DFT results

formula; space group; case; theory; remark; result; lab value
bare Ir(111) surface; -; reaction SiCl4 → SiCl3* + Cl* (dissociative adsorption), cell cross-section 1.02 nm² parallel to the surface; r2SCAN+rVV10; -; "Bader charge of the reacting Ir atom at the transition state 0.11 e; Bader charge of the reacting Si atom at the transition state 2.17 e; Bader charge of the reacting Cl atom at the transition state -0.48 e"; -
hafnon (HfSiO4); -; P_{Si}–Ti_{Hf}, charge 0, spin 1/2, about C2v symmetry, nucleus: Hf with 8 O at 2.11 to 2.27 Å, 3.71 Å from the atom with the most spin, mean of 2 alike; DD-PBE0 on HSE06 geometries; "hardly checked against measurements for such a metal; the isotropic part lacks core polarization"; "A_iso(¹⁷⁷Hf) 3.47 MHz; dipolar ¹⁷⁷Hf hyperfine coupling constant T (A∥ = a_iso + 2T) 0.33 MHz"; -
gas-phase I/N(CH3)2 exchange between TaI5 and Al(N(CH3)2)3 yielding Ta(N(CH3)2)I4 and Al(N(CH3)2)2I; -; -; transition-state theory with Eckart tunneling on r2SCAN-D4//ωB97X-D3(BJ); "not checked against measurements; in ωB97M-V at 300 °C it's limited by collisions, so only an upper bound; one step's saddle wasn't found in DFT; overstated, as the saddle lies below the reactants"; "log₁₀ of the second-order rate constant (cm³ molecule⁻¹ s⁻¹) in the infinite-pressure limit at 100 °C -9.8; log₁₀ of the second-order rate constant (cm³ molecule⁻¹ s⁻¹) in the infinite-pressure limit at 200 °C -10.7; log₁₀ of the second-order rate constant (cm³ molecule⁻¹ s⁻¹) in the infinite-pressure limit at 300 °C -11.7; log₁₀ of the second-order rate constant (cm³ molecule⁻¹ s⁻¹) in the infinite-pressure limit at 400 °C -12.3"; -
Co; P63/mmc; (3-1-20) surface, unreconstructed, terrace ending in a close pair of planes, vicinal to (10-10), second lowest-energy edge termination in PBEsol, whose least coordinated atom is Co with 5 neighbours; r2SCAN+rVV10 on rescaled PBEsol geometries; "not checked against measurements; a single point with large forces left, so relaxing it would change the energy"; E_surf 3.1 J/m²; Co (Fm-3m): mean surface energy 2.282 J/m² (high temperature, near melting point)
reaction Ru(dmpd)2* → Ru(CH3C(CH)CHC(CH2)CH3)(dmpd)* + H* on Ru(0001) precovered with 7.5 CO per nm²; -; 1.59 nm² cell, dmpd: 2,4-dimethylpentadienyl; RPBE//rev-vdW-DF2; the reactant is unbound in this method, so this means little; reaction barrier measured from the adsorbed reactant 0.98 eV; -
C on a Si site at the Si-terminated CoSi2(111)/N-terminated wurtzite AlN(000-1) coincidence interface; -; solute coverage 1 atom per 1.10 nm², 9:13 coincidence cell, 13.9° rotation, AlN strained 0.7% and 0.7%; r2SCAN meta-GGA; "not checked against measurements; an idealized interface, with no sites tried inside the AlN; may depend strongly on the coverage; the conductor would break within itself first"; bulk-to-free-surface segregation energy of a substitutional solute, bulk CoSi2 to CoSi2 fracture surface (negative ⇒ segregation favoured) -1.00 eV; -
TaC; Fm-3m; I_{i} defect, most stable configuration, I on the site of a displaced C atom, 6 Ta and 12 C neighboring I, host C left off lattice positions, relative to I2 gas; r2SCAN+rVV10 on rescaled r2SCAN geometries; "not checked against measurements; the small cell strains the interstitial, raising its energy"; "solution energy without ZPE correction 14.06 eV; zero-point-corrected dissolution energy (zero-point term from r²SCAN) 14.09 eV"; -
amorphous Ga-Zn mixed oxide with a molar Ga-to-Zn ratio of 1:5; -; "Ga atom (neighbours O at 1.80, 1.85, 1.88 and 1.90 Å; nearest metal Zn at 3.07 Å; 2.41 Å from the defect) at interstitial H (charge +1; as a hydroxyl; nearest metals Ga at 2.4 Å, Zn at 2.4 Å, Zn at 2.5 Å, Ga at 2.6 Å and Zn at 2.7 Å)"; HSE06 on r2SCAN geometries; "such values missed their lab check; a learned potential made the glass"; "C_Q (e²qQ/h) of ⁷¹Ga -14.7 MHz; quadrupole asymmetry parameter η 0.87"; -